Simulation summary

## Cs2PdHg2Cl8 in C2/m
r2SCAN+rVV10 results
remark: doubtful
hole mass (harmonic mean over directions): 3.228 m_e

## BiCl<sub>6</sub>InNa<sub>2</sub> in R3, No. 146
LDA results
hole mass (harmonic mean over directions): 2.422 m_e

## C<sub>10</sub>H<sub>14</sub>O<sub>4</sub>Pt in P-1, No. 2, under an applied pressure of 2 GPa
rVV10 results
remark: doubtful
hole mass (harmonic mean over directions): 1.800 m_e

## O<sub>6</sub>PbSr<sub>2</sub>Zr in R3, No. 146
r²SCAN results
remark: doubtful
hole mass (harmonic mean over directions): 1.155 m_e

## AuCdKS<sub>2</sub> in P2/c, No. 13
mBEEF results
hole mass (harmonic mean over directions): 1.025 m_e

## AlLu<sub>2</sub>O<sub>6</sub>Y in R-3, No. 148, lattice parameters set to La<sub>2</sub>YAlO<sub>6</sub> values
r²SCAN results
remark: doubtful
hole mass (harmonic mean over directions): 1.575 m_e

## Bi6O8Se in R-3
GGA-PBEsol results
remark: doubtful
hole mass (harmonic mean over directions): 1.942 m_e

## ZrNb3O6 in R-3
r²SCAN results
hole mass (harmonic mean over directions): 2.693 m_e

## C<sub>18</sub>H<sub>14</sub>O<sub>2</sub>S<sub>2</sub> in P-1, No. 2
r2SCAN+rVV10 results
remark: doubtful
hole mass (harmonic mean over directions): 1.508 m_e

## Ba<sub>2</sub>BiFO<sub>3</sub> in P4/nmm, No. 129
GGA-PBEsol results
hole mass (harmonic mean over directions): 0.251 m_e

## bismuth(III) selenide in P31c, No. 159
r²SCAN results
remark: doubtful
hole mass (harmonic mean over directions): 0.540 m_e
experiment: Bi2Se3 (R-3m): hole mass = 0.125 m_e

## ZnN6 in C2, -2% biaxial strain in the (001) plane
GGA-PBEsol results
hole mass (harmonic mean over directions): 1.631 m_e
energy relative to the unstrained cell: 2.121 meV/atom
mean in-plane stress, positive in tension: -0.955 GPa

## Mg<sub>2</sub>PbTe<sub>4</sub>Zn in Cm, No. 8
LDA results
hole mass (harmonic mean over directions): 0.544 m_e

## RuAgF6 in R-3, +2.4% uniaxial strain along [0001]
r²SCAN results
remark: doubtful
hole mass (harmonic mean over directions): 1.455 m_e

## AlMg<sub>2</sub>N<sub>4</sub>Sb in Pmn2<sub>1</sub>, No. 31, ε = +1.5% along [001], all other strain components zero
GGA-PBEsol results
hole mass (harmonic mean over directions): 1.372 m_e
energy relative to the unstrained cell: 2.003 meV/atom
uniaxial stress, positive in tension: 3.553 GPa

## NbO<sub>6</sub>VZn in Cm, No. 8, +2% [100] uniaxial strain
GGA-PBEsol results
hole mass (harmonic mean over directions): 1.663 m_e
energy relative to the unstrained cell: 1.776 meV/atom
uniaxial stress, positive in tension: 2.548 GPa

## wurtzite zinc telluride in P6<sub>3</sub>mc, No. 186, +2% [11-20] uniaxial strain
r²SCAN results
hole mass (harmonic mean over directions): 0.291 m_e
energy relative to the unstrained cell: 2.277 meV/atom
uniaxial stress, positive in tension: 1.316 GPa
experiment: unstrained ZnTe (phase not stated): hole mass = 0.6 m_e (300 K, zincblende and wurtzite not distinguished)

## Mo<sub>2</sub>SeTe<sub>7</sub>W<sub>2</sub> in P3m1, No. 156, ε = +2% along [1-100], all other strain components zero
LDA results
remark: doubtful: the gap is so narrow that the bands may be inverted
hole mass (harmonic mean over directions): 1.365 m_e

## K2CdSnI6 in R3, +1% biaxial strain in the (0001) plane
r²SCAN results
hole mass (harmonic mean over directions): 0.769 m_e
energy relative to the unstrained cell: 0.635 meV/atom
mean in-plane stress, positive in tension: 0.259 GPa

## Cu5PO4Te in P4/nmm
AM05 results
hole mass (harmonic mean over directions): 0.637 m_e

## As<sub>3</sub>Be<sub>4</sub>Cs in P4/mmm, No. 123, ε = +3% along [001], all other strain components zero
GLLB-SC results
hole mass (harmonic mean over directions): 0.315 m_e

## HgPb<sub>4</sub>S<sub>3</sub>Se<sub>2</sub> in I4/mmm, No. 139
LAK results
hole mass (harmonic mean over directions): 0.477 m_e

## Cl<sub>6</sub>CsV in F-43m, No. 216
GGA-PBEsol results
remark: doubtful
hole mass (harmonic mean over directions): 2.088 m_e

## chalcopyrite silver thiogallate in I-42d, No. 122
HSE results
hole mass (harmonic mean over directions): 0.566 m_e

## moganite (silica) in C2/c, No. 15, applied [010]–[001] shear of +1.5%
GGA-PBEsol results
hole mass (harmonic mean over directions): 2.925 m_e
energy relative to the unstrained cell: 0.091 meV/atom
shear stress: 0.158 GPa

## Br<sub>6</sub>HfLi<sub>2</sub> in P-31m, No. 162
LDA+SOC results
hole mass (harmonic mean over directions): 0.812 m_e

## high-pressure clinoenstatite (magnesium metasilicate), (100) biaxial strain, ε = -1%
GGA-PBEsol results
remark: doubtful
hole mass (harmonic mean over directions): 2.445 m_e

## C10H10Cl4N2Pt in C2/m, at 1.5 GPa
HSE06+D3(BJ) results
remark: doubtful
hole mass (harmonic mean over directions): 4.715 m_e

## Hg<sub>2</sub>S<sub>5</sub>Se<sub>2</sub>Zn<sub>5</sub> in R3m, No. 160, (0001) biaxial strain, ε = +0.8%
r²SCAN results
hole mass (harmonic mean over directions): 0.400 m_e
energy relative to the unstrained cell: 0.999 meV/atom
mean in-plane stress, positive in tension: 0.984 GPa

## CdCu<sub>2</sub>HfSe<sub>4</sub> in P1, No. 1
SG4 results
remark: doubtful: the gap is so narrow that the bands may be inverted
hole mass (harmonic mean over directions): 0.370 m_e

## dimorphite (As4S3) in Pnma, -0.5% biaxial strain in the (001) plane
r2SCAN+D3(BJ) results
hole mass (harmonic mean over directions): 2.279 m_e

## SrMoS4 in I41/amd, +4.5% biaxial strain in the (001) plane
GLLB-SC results
hole mass (harmonic mean over directions): 2.320 m_e